* cubic lithium oxychloride (No. 221), (110) slab: r²SCAN surface energy 0.7 J/m2
* orthorhombic IrO4Sn (No. 65), (310) slab: r²SCAN surface energy 1.6 J/m2
* Mg4Rh3Au (I4/mmm), (114) surface: r²SCAN surface energy 1.6 J/m2
* half-Heusler BiCuMg (No. 216), (111) slab: r²SCAN surface energy 0.9 J/m2
* spinel zinc rhodium oxide, (111) slab: r²SCAN surface energy 1.8 J/m2
* orthorhombic Ni5P2Th (No. 71), (103) slab, without spin polarization: GGA-PBEsol surface energy 1.6 J/m2
* trigonal Fe4GaMn (No. 164), (01-11) slab: r²SCAN surface energy 2.2 J/m2
* NaBiSe2 (R-3m), (10-17) surface: r2SCAN+rVV10 surface energy 0.5 J/m2